First-principles data

- AgMnSbO4F2 in P21/c, #14: r2SCAN+U+rVV10 largest atomic moment 2.55 μB, magnetisation 0.00 T, lead of parallel spins over the best other order -4 meV per magnetic atom
- LiMnP in P4/nmm, #129: r2SCAN bulk modulus 54 GPa